Computed values

PBEsol on r2SCAN geometries gives amorphous TaC with one Ta atom replaced by Be (unweighted average over sites) (remark: not checked against measurements; a learned potential made the glass; some hops don't start from their lowest state; only 2 sites gave a value; sites were chosen for an easy hop of the host's atom) a barrier to hop into a neighbouring Ta vacancy of 0.26 eV.
rev-vdW-DF2 gives a layer of adsorbed NH2 on aluminum-terminated NiAl (100) (in-plane cell area 1.0 nm²) (remark: a forced packing, past saturation) a work function (16.1 per nm²) of 2.47 eV and a mean Bader charge per adsorbate (16.1 per nm²) of -0.83 e.
DFT-r2SCAN predicts that an O atom (bonded to 1 Ga and 2 Zn; 3.79 Å from the defect) at an O vacancy with one H 2.8 Å away (charge -1; as H on metal; the missing O was bonded to 1 Ga and 2 Zn; the metals nearest to the vacant site are Zn at 1.5 Å, Ga at 1.6 Å, Zn at 1.9 Å, Zn at 3.2 Å and Zn at 3.5 Å) in amorphous gallium zinc oxide with an atomic Ga:Zn ratio of 1:5 (remark: such values missed their lab check; a learned potential made the glass; metals trap two of the electrons, and in HSE06 such forms are almost never as stable as charge +1) has a quadrupole coupling C_Q of ¹⁷O of 5.56 MHz and a field-gradient asymmetry η of 0.49.
r2SCAN on HSE06 geometries gives a complex of an yttrium atom occupying a hafnium lattice site and a lanthanum atom occupying a hafnium lattice site in HfO2 (hafnium oxide) (Pca2_1) (charge -1, spin 1/2, about C1 symmetry, nucleus: O with 1 Hf at 2.06 Å, 1 O at 2.12 Å, 1 Y at 2.23 Å and 1 La at 2.29 Å, with the most spin) (remark: this charge is never the stable one; the electron may be partly the host's own) a quadrupole coupling eQVzz/h of ¹⁷O of -8.60 MHz and a net spin on the atom (in its Voronoi cell) of 0.514 electrons.
r2SCAN on HSE06 geometries gives a complex of the oxygen interstitial and a scandium atom occupying a silicon lattice site in 4H-silicon carbide (P6_3mc) (4H polytype, charge +1, spin 1, on the quasi-cubic site of Si, about C1 symmetry, nucleus: C with 1 O at 1.37 Å, 2 Si at 1.83 Å and 1 Sc at 2.48 Å, with the most spin) (remark: the ground state is unsure) a net spin on the atom (in its Voronoi cell) of 0.610 electrons.
r2SCAN+rVV10//rev-vdW-DF2 predicts that the reaction HCOOH* → COOH* + H* on Rh(211) precovered with 1.7 (EtCp) per nm² (1.78 nm² cell) (remark: the same calculation in rev-vdW-DF2 missed its lab check on clean surfaces' barriers; the slab's lower magnetic state isn't used) has an activation barrier from the adsorbed reactant of 0.09 eV and a reverse activation barrier from the separately adsorbed products of 0.86 eV.
LC-ωPBE-D3(BJ)/SMD//B3LYP-D4 gives wet-etch cleavage of the Ge–O bond of Ge(GeH3)3–OGeH3 (Ge native-oxide cluster model) by HF(aq) (with 3 extra explicit water molecules and 1 M etchant, via an associative route) (remark: this method missed its lab check; no saddle was found, so a constrained structure stands in for it) a Gibbs energy of the first transition state relative to the separated reactants (Ge-F forms, 25 °C) of 63.4 kJ/mol and a Gibbs energy of the second transition state relative to the separated reactants (Ge-O breaks, 25 °C) of 23.0 kJ/mol.
DFT-HSE06 predicts that a complex of a zinc atom occupying a gallium lattice site and a silicon atom occupying a gallium lattice site in β-gallium oxide (C2/m) (charge +1, spin 1/2, on the Ga site with 4 O at a mean 1.84 Å and the Ga site with 4 O at a mean 1.84 Å, about C1 symmetry, nucleus: O with 3 Ga at 1.87 to 2.01 Å, 2.4 Å from the atom with the most spin) has a net p spin on the atom (in its PAW sphere) of 0.194 electrons.
r2SCAN+rVV10 predicts that the etch step (*Si)GeCl3 + HF(g) + H2O(g) → *SiH + GeCl3F(g) + H2O(g) (HF breaking the last Ge-Si back bond, with H2O as the proton's relay) on Si(111) with a monolayer of H (one on each outermost Si atom) (simulation cell of 1.15 nm²) has a zero-point correction to the activation barrier (from the adsorbed state) of -0.11 eV, a zero-point correction to the transition-state energy (relative to the separated reactants) of 0.04 eV, a zero-point correction to the co-adsorption energy of both molecules before reaction of 0.15 eV and a zero-point correction to the reaction energy (from the separated reactants to the separated products) of 0.00 eV.
DFT-HSE06 predicts that a complex of an yttrium atom occupying a zirconium lattice site and a magnesium atom occupying a zirconium lattice site in m-zirconia (charge 0, spin 1/2, about C1 symmetry, nucleus: Mg with 6 O at 1.98 to 2.30 Å, part of the defect, 2.3 Å from the atom with the most spin) (remark: the isotropic part lacks core polarization) has a principal ²⁵Mg hyperfine value (smallest in size) of -0.02 MHz, a principal ²⁵Mg hyperfine value (middle in size) of 0.75 MHz and a principal ²⁵Mg hyperfine value (largest in size) of 0.87 MHz.
DFT-r2SCAN predicts that ZrSi2 (zirconium disilicide) (Cmcm) (C49, cell axes c < a < b, [001] tensile loading with transverse stresses relaxed to zero) (remark: past the first instability in r2SCAN) has a distance between the Si-Si neighbours that the load stretches most (at 10% tensile strain) of 2.487 Å, a distance between the Si-Si neighbours that the load stretches most (at 12.5% tensile strain) of 2.511 Å, a distance between the Si-Si neighbours that the load stretches most (at 15% tensile strain) of 2.534 Å, a distance between the Si-Si neighbours that the load stretches most (at 17.5% tensile strain) of 2.562 Å, a distance between the Si-Si neighbours that the load stretches most (at 20% tensile strain) of 2.599 Å and a distance between the Si-Si neighbours that the load stretches most (at 22.5% tensile strain) of 2.638 Å.
RPBE on PBEsol geometries gives substitutional Y on the W site at the 1/2⟨111⟩ 71° mixed dislocation in W (tungsten) (Im-3m) (b = 1/2⟨111⟩, ξ ∥ ⟨111⟩, (110) glide plane, defect repeated periodically every 8.2 Å along the line) (remark: the same calculation in r2SCAN missed its lab check) a binding energy to the dislocation (positive if they attract) of 1.66 eV.